Computed values

Calculations on neodymium oxide (No. 167) (spin polarization neglected) with r2SCAN meta-GGA yield an enthalpy of formation of -3.57 eV per atom. Measurements on Nd2O3 (P-3m1) find a formation enthalpy of -435.1 kcal/mol, or -3.774 eV/atom.

Calculations on BaAc6Sb4Te2Se (No. 139) with DFT (PBEsol) yield an enthalpy of formation of -1.43 eV per atom.